Compound	Functional	Remark	Result
single chromium atom on the (100) face of aluminum	transition-state theory on PBEsol with r2SCAN+rVV10's prefactor	the same calculation in r2SCAN+rVV10 missed its lab check on barriers; the prefactor is assumed, and may be tenfold off; only a scale, as the barrier is under 3 kT	rate per path of exchange with a surface atom (400 °C) 4.1e+11 s⁻¹
single adsorbed titanium atom on (111)-oriented gold strained 1.5% in biaxial tension	transition-state theory on PBEsol with r2SCAN+rVV10's prefactor	not checked against measurements; the prefactor is assumed, and may be tenfold off	rate per path of exchange with a surface atom (25 °C) 3.6e+07 s⁻¹; rate per path of exchange with a surface atom (100 °C) 3.6e+08 s⁻¹; rate per path of exchange with a surface atom (250 °C) 5e+09 s⁻¹; rate per path of exchange with a surface atom (400 °C) 2.2e+10 s⁻¹